First-principles data

1. Ni2PtO4 (P222_1, #17): r2SCAN+U stabilization energy of the best altermagnetic state over the best non-altermagnetic state -13.8 meV per magnetic atom
2. Mn2Co2Al4B (P4/mmm, #123): DFT (r2SCAN) stabilization energy of the best altermagnetic state over the best non-altermagnetic state -116.2 meV per magnetic atom
3. double perovskite La2CoIrO6: r2SCAN+U stabilization energy of the best altermagnetic state over the best non-altermagnetic state -10.7 meV per magnetic atom
4. FeN (P4_2/mnm, #136): DFT (r2SCAN) stabilization energy of the best altermagnetic state over the best non-altermagnetic state -113.8 meV per magnetic atom
5. FeO (C2/c): r2SCAN+U stabilization energy of the best altermagnetic state over the best non-altermagnetic state -18.6 meV per magnetic atom
6. Fe2VO5 (C2/c, #15): r2SCAN+U stabilization energy of the best altermagnetic state over the best non-altermagnetic state -11.9 meV per magnetic atom
7. AgMo2O2(PO4)(P2O7) (P2_1/c, #14): r2SCAN+U stabilization energy of the best altermagnetic state over the best non-altermagnetic state -0.3 meV per magnetic atom
8. Ti3O4 (P42/mnm): r2SCAN+U stabilization energy of the best altermagnetic state over the best non-altermagnetic state -47.3 meV per magnetic atom
9. monoclinic Gd2SiO5: DFT (r2SCAN) stabilization energy of the best altermagnetic state over the best non-altermagnetic state -0.1 meV per magnetic atom
10. Ti6VTc3O20 (I4_1md, #109): r2SCAN+U stabilization energy of the best altermagnetic state over the best non-altermagnetic state -2.7 meV per magnetic atom
11. NiV2O5 (C2/c, #15): r2SCAN+U stabilization energy of the best altermagnetic state over the best non-altermagnetic state -11.4 meV per magnetic atom
12. CuFeVO5 (Pnma, #62): DFT (r2SCAN) stabilization energy of the best altermagnetic state over the best non-altermagnetic state -30.7 meV per magnetic atom
13. orthorhombic MnFeP (Pnma): DFT (r2SCAN) stabilization energy of the best altermagnetic state over the best non-altermagnetic state -14.8 meV per magnetic atom
14. AgMoO(PO4) (C2/c, #15): r2SCAN+U stabilization energy of the best altermagnetic state over the best non-altermagnetic state -159.7 meV per magnetic atom
15. VI3 (P6_3/mcm, #193): r2SCAN+U+rVV10 stabilization energy of the best altermagnetic state over the best non-altermagnetic state -9.6 meV per magnetic atom
16. CeMnCl3F3 (Cc): r2SCAN+U stabilization energy of the best altermagnetic state over the best non-altermagnetic state -2.2 meV per magnetic atom
17. CaYMn2O6 (Pmc21): DFT (r2SCAN) stabilization energy of the best altermagnetic state over the best non-altermagnetic state -21.7 meV per magnetic atom
18. CaYMnZrO6 (Cc): DFT (r2SCAN) stabilization energy of the best altermagnetic state over the best non-altermagnetic state -38.1 meV per magnetic atom
19. Na2Ni2(SO4)3 (C2/c): r2SCAN+U stabilization energy of the best altermagnetic state over the best non-altermagnetic state -0.1 meV per magnetic atom
20. GaV2O4 (C2/c): r2SCAN+U stabilization energy of the best altermagnetic state over the best non-altermagnetic state -23.5 meV per magnetic atom
21. NaMo2O4 (C2/c, #15): r2SCAN+U stabilization energy of the best altermagnetic state over the best non-altermagnetic state 0.0 meV per magnetic atom
22. CeMnCl6 (P4_2nm, #102): r2SCAN+U stabilization energy of the best altermagnetic state over the best non-altermagnetic state -1.1 meV per magnetic atom
23. Ca4Y4Mn2Fe3Zr3O24 (Cc, #9): DFT (r2SCAN) stabilization energy of the best altermagnetic state over the best non-altermagnetic state 1.5 meV per magnetic atom, mean altermagnetic spin-splitting energy ⟨ΔE⟩ 0.118 eV, maximum altermagnetic splitting ΔE_max 0.44 eV
24. Ca2MnNbO6 (P1): DFT (r2SCAN) stabilization energy of the best altermagnetic state over the best non-altermagnetic state -59.9 meV per magnetic atom
25. Y2Mn2Ni (Cmce, #64): DFT (r2SCAN) stabilization energy of the best altermagnetic state over the best non-altermagnetic state -123.4 meV per magnetic atom